1. tetragonal Ca2PdZn4Si3 in P-4m2, Na_Ca center, 1-in-8 replacement: optPBE-vdW electronic density of states near the Fermi level (within about 0.4 eV) 0.332 states/eV per atom
2. 3R-gallium selenide, In_Ga center (site 2 of 2), 1-in-14 replacement: rVV10 substitution energy E_sub 0.25 eV
3. monoclinic Na2AlScTeSe3 in C2/m: r2SCAN meta-GGA E_f -1.36 eV/atom
4. orthorhombic Co4Hf2SiGe3 in Amm2: r2SCAN meta-GGA average nearest-neighbor distance around Ge (CN = 5) 2.307 Å
5. tetragonal Y3Si2 in P4/mbm: r2SCAN meta-GGA electronic density of states near the Fermi level (within about 0.4 eV) 0.747 states/eV per atom
6. orthorhombic Nb2WRh3Al6 in Cmmm: PET-OMat-S (machine-learned potential) G_Hill 75.64 GPa, VRH-averaged elastic modulus E 197.2 GPa, frequency of the highest optical mode at Γ in the computed cell 347.0 1/cm, energy of mixing ΔE_mix (reference states: NbRhAl2 and WRhAl2, both in space group P4/mmm) 1.186 meV/atom, Poisson's ratio νH in the Hill approximation 0.303, polycrystalline longitudinal sound velocity 5.877 km s⁻¹
7. Co4AgSe8 in F-43m: HSE06 hybrid DFT calculated VBM–CBM gap 0.00 eV
8. La2Au2Al in P4/mbm, neutral Al vacancy, 30-atom cell: r2SCAN meta-GGA average outward movement of the atoms coordinating the defect site 0.127 Å, maximum host-atom displacement 0.264 Å
9. TiAuAl in P-6m2, (11-20) surface, 6.5 Å film: rev-vdW-DF2 electron work function 4.80 eV
10. monoclinic Ca6O5F in C2/m, (010) surface, 15.2 Å thick: r2SCAN meta-GGA electron work function 2.98 eV
11. Ru3Co3Ni2Al4 in P2/m: GGA-PBEsol B0 217 GPa
12. hexagonal Sc5Si3 in P63/mcm, Bi_Si center, 1-in-12 replacement: r2SCAN meta-GGA substitution energy E_sub 0.44 eV
13. monoclinic InGaSTe in Pm, neutral Va_In center (next to 1 In and 3 Te), supercell size: 32 atoms: PBEsol+D3(BJ) (remark: doubtful: the moment doesn't fit the electron count, so bands are partly filled on this k-mesh) total spin moment per cell 0.698 μ_B, maximum local spin moment 0.106 μ_B
14. tetragonal LaNiGa3 in I-4m2, (100) surface, 6.3 Å thick: MACE-MPA-0 (machine-learned potential) surface energy σ 1.01 J m⁻²
15. tetragonal Ti3Cu2Al in P4/mmm, neutral Ti_Al center, supercell size: 24 atoms: HSE06 hybrid DFT electronic density of states near the Fermi level (within about 0.4 eV) 0.776 states/eV per atom
16. Mg3Sc3Pd2Au, (10-10) film, about 12 Å thick (on the ordered crystal's own axes), with In for the outermost Mg: r2SCAN meta-GGA electron work function 3.75 eV
17. rhombohedral InAlAsSb in R3m, (11-20) surface, 8.6 Å thick: r2SCAN meta-GGA electron affinity (EA) 3.90 eV
18. Al5PSb4 in R3m, Pb substituting for Al (site 1 of 5), 1 in 20: SOGGA11 (remark: doubtful: the moment doesn't fit the electron count, so bands are partly filled on this k-mesh) total spin moment per cell 0.556 μ_B, maximum local spin moment 0.071 μ_B
19. trigonal HfNbSnS6 in P312, two-dimensional crystal, 2 monolayers: rev-vdW-DF2 electron work function 6.00 eV
20. rhombohedral Mo3N2 in R-3m, O_N center, 1-in-14 replacement: r2SCAN meta-GGA unit cell dimension a 2.853 Å, lattice parameter c 23.90 Å, average distance from the impurity site to the 6 nearest atoms 2.241 Å, volumetric strain based on volume per atom 0.209 %
21. tetragonal Sc2InAlN4 in P4mm: HSE06 hybrid DFT unit cell dimension a 3.158 Å, lattice parameter c 8.804 Å, volumetric mass density 5.443 g/cm3, mean nearest-neighbour (NN) spacing 2.123 Å, minimum nearest-neighbour distance 2.059 Å
22. trigonal YScSb2 in P-3m1, (10-10) surface, 14.5 Å thick: GGA-PBEsol electronic density of states near the Fermi level (within about 0.2 eV) 0.191 states/eV per atom
23. Mg2Sc3Ni2, slab cut parallel to the (110) plane, ca. 11 Å thick, in the ordered crystal's own setting: r2SCAN meta-GGA electronic density of states near the Fermi level (within about 0.2 eV) 0.838 states/eV per atom, degree of spin polarisation around EF 15.23 %, maximum local spin moment 0.627 μ_B
24. LiCu2Si in Fm-3m, Fe substituting for Cu, 1 in 16: r²SCAN+rVV10 electronic density of states near the Fermi level (within about 0.4 eV) 0.224 states/eV per atom, degree of spin polarisation around EF -5.20 %, maximum local spin moment 2.350 μ_B
25. hexagonal Ti3SiN2 in P63/mmc: r²SCAN-L electronic density of states near the Fermi level (within about 0.4 eV) 0.410 states/eV per atom
26. TiIrAu in C2/m, Ni substituting for Ir, 1 in 12: r²SCAN+rVV10 electronic density of states near the Fermi level (within about 0.4 eV) 0.554 states/eV per atom
27. In4P3As in P3m1, neutral P-on-As antisite, 32-atom cell, from the pure elements: GGA-PBEsol formation energy E_f -0.07 eV
28. hexagonal TiNbCSn in P-6m2, Pb_Sn center (next to 6 Nb and 6 Sn), 1-in-8 replacement: TPSS electronic density of states near the Fermi level (within about 0.4 eV) 0.539 states/eV per atom
29. Ga2AlAsSe3 in Cm: GGA-PBEsol polycrystalline shear wave velocity 2.313 km s⁻¹, ΘD (elastic) 264.7 K
30. rhombohedral YScPd4Sn2 in R-3m: DFT-LDA (remark: doubtful: it includes the strain energy of another functional's geometry) E_f -0.90 eV/atom
31. antifluorite potassium oxide in Fm-3m: HSE06 hybrid DFT calculated VBM–CBM gap 3.09 eV
32. rhombohedral In3AlN4 in R-3m, (11-20) surface, 4.8 Å thick: vdW-DF3-opt1 (remark: doubtful) electron work function 4.74 eV